{"formula": "AgBiSb2Te4", "sg": "I4/mmm, no. 139", "xc": "r²SCAN", "remark": "doubtful: the cell and its end members may not have kept one structure", "energy of mixing from AgSb3Te4 and AgBi3Te4 in the I4/mmm structure [meV/atom]": -0.804}